Calculated properties

CaBiTe4 (P-3m1) (temperature: 600, bands: hse06, carriers: holes, doping: 19) was studied in AMSET without the carriers' screening of phonons (r²SCAN's bands fitted to HSE06's, with spin-orbit coupling), where its AMSET thermopower at 600 K for 10¹⁹ cm⁻³ hole doping equals 357 μV/K, its (S²σ)_max for hole doping (AMSET, T = 600 K) equals 2.9 μW/(cm K²), its AMSET best-axis power factor S²σ at optimal hole doping at 600 K equals 4.1 μW/(cm K²), its p-type power factor anisotropy at 600 K (AMSET, best-axis peak over worst-axis value at the same doping) equals 11.1 and its dimensionless figure of merit at 600 K, optimized over hole concentration, for an assumed phonon thermal conductivity equals 0.13.
Within AMSET without the carriers' screening of phonons (r²SCAN's bands fitted to HSE06's, with spin-orbit coupling), AuAlTe2 (I-42d) (temperature: 600, bands: hse06, carriers: holes, doping: 19) is found to have an AMSET thermopower at 600 K for 10¹⁹ cm⁻³ hole doping of 333 μV/K, a (S²σ)_max for hole doping (AMSET, T = 600 K) of 13.2 μW/(cm K²), an AMSET best-axis power factor S²σ at optimal hole doping at 600 K of 14.6 μW/(cm K²), a p-type power factor anisotropy at 600 K (AMSET, best-axis peak over worst-axis value at the same doping) of 1.3 and a dimensionless figure of merit at 600 K, optimized over hole concentration, for an assumed phonon thermal conductivity of 0.46.